When Mo3Pt5 (Pmm2) (+3.6% uniaxial strain along [100]) is calculated with DFT-r2SCAN, the longest Pt bond length in the first coordination shell is 2.896 Å and the mean transverse strain ε$_{trans}$ is -1.245 %.

When Pt$_4$RhV$_3$ (Amm2) (pressurized to 8 GPa) is calculated with DFT-r2SCAN, the longest Pt bond length in the first coordination shell is 2.778 Å and the relative volume change is -2.770 %.

When Fe$_4$Ni$_2$PdPt (Cmmm) is calculated with DFT-PBEsol, the longest Pt bond length in the first coordination shell is 2.614 Å.

We ran DFT-PBEsol on MnFePtNi (Pmmm) (+1.5% biaxial strain in the (001) plane) and found that its longest Pt bond length in the first coordination shell is 2.620 Å and its strain perpendicular to the (001) plane is -1.526 %.

We ran DFT-r2SCAN on B$_4$Mo$_3$Pt (Pmmm) and found that its longest Pt bond length in the first coordination shell is 2.374 Å.

We ran DFT-PBEsol on Mn2FePtNi8 (Cm) (+1.6% biaxial strain in the (100) plane) and found that its longest Pt bond length in the first coordination shell is 2.596 Å and its strain perpendicular to the (100) plane is -1.099 %.

We ran DFT-r2SCAN on HT-GePtTi and found that its longest Pt bond length in the first coordination shell is 3.089 Å.

We ran r²SCAN+D3(BJ) on C$_{16}$H$_{12}$N$_2$O$_8$PtS$_4$ (P-1) (pressurized to 2 GPa) and found that its longest Pt bond length in the first coordination shell is 2.304 Å and its relative volume change is -8.786 %.

When B$_4$PtV$_3$ (Pmmm) is calculated with DFT-r2SCAN, the longest Pt bond length in the first coordination shell is 2.281 Å.

When HgPt$_4$Zn$_3$Zr$_8$ (Immm) is calculated with DFT-r2SCAN, the longest Pt bond length in the first coordination shell is 3.191 Å.

When Ge$_3$La$_2$Pt$_2$Si (Amm2) (uniaxially strained by +3% along [001]) is calculated with DFT-r2SCAN, the longest Pt bond length in the first coordination shell is 2.568 Å and the mean transverse strain ε$_{trans}$ is -1.132 %.

When LaPtGa2 (Cmmm) (-4.5% biaxial strain in the (010) plane) is calculated with DFT-r2SCAN, the longest Pt bond length in the first coordination shell is 3.090 Å and the strain perpendicular to the (010) plane is 3.170 %.

When PtSe$_3$TeZr (Pm) (uniaxially strained by +0.75% along [001]) is calculated with r²SCAN+rVV10, the longest Pt bond length in the first coordination shell is 2.702 Å and the mean transverse strain ε$_{trans}$ is -0.215 %.

When Ag$_7$Pt$_3$ (C2/m) ((001) plane strained biaxially by +1.5%) is calculated with DFT-r2SCAN, the longest Pt bond length in the first coordination shell is 2.933 Å and the strain perpendicular to the (001) plane is -1.631 %.

When Fe2CoPt2Ni3 (Pmmm) (-0.75% uniaxial strain along [100]) is calculated with DFT-PBEsol, the longest Pt bond length in the first coordination shell is 2.590 Å and the mean transverse strain ε$_{trans}$ is 0.255 %.

When Co$_4$Ni$_3$Pt (C2/m) ((100) plane strained biaxially by -0.75%) is calculated with DFT-PBEsol, the longest Pt bond length in the first coordination shell is 2.568 Å and the strain perpendicular to the (100) plane is 0.465 %.

We ran DFT-r2SCAN on Pt$_6$SiSr$_2$ (C2/m) (uniaxially strained by +3% along [100]) and found that its longest Pt bond length in the first coordination shell is 3.178 Å and its mean transverse strain ε$_{trans}$ is -0.908 %.

When Pt7Ni4 (P-1) (-2% biaxial strain in the (010) plane) is calculated with DFT-PBEsol, the longest Pt bond length in the first coordination shell is 2.809 Å and the strain perpendicular to the (010) plane is 2.280 %.

When Co$_4$Mn$_2$Pt$_3$ (C2/m) ((001) plane strained biaxially by -3.6%) is calculated with DFT-PBEsol, the longest Pt bond length in the first coordination shell is 2.738 Å and the strain perpendicular to the (001) plane is 3.186 %.

We ran DFT-r2SCAN on PtSiZr (Pnma) (uniaxially strained by +1.2% along [100]) and found that its longest Pt bond length in the first coordination shell is 2.596 Å and its mean transverse strain ε$_{trans}$ is -0.334 %.

When Ge$_2$Pt$_3$SiTi$_3$ (Imm2) ((001) plane strained biaxially by -1.6%) is calculated with DFT-r2SCAN, the longest Pt bond length in the first coordination shell is 2.600 Å and the strain perpendicular to the (001) plane is 1.984 %.

We ran DFT-r2SCAN on α-NbPt$_3$ ((001) plane strained biaxially by +1%) and found that its longest Pt bond length in the first coordination shell is 2.840 Å and its strain perpendicular to the (001) plane is -0.862 %.

When F$_6$PtTa (C2/m) ((100) plane strained biaxially by -1.2%) is calculated with r²SCAN+rVV10, the longest Pt bond length in the first coordination shell is 2.164 Å.

When CrPt$_4$ (P-1) ((100) plane strained biaxially by -1.2%) is calculated with DFT-PBEsol, the longest Pt bond length in the first coordination shell is 2.810 Å and the strain perpendicular to the (100) plane is 1.254 %.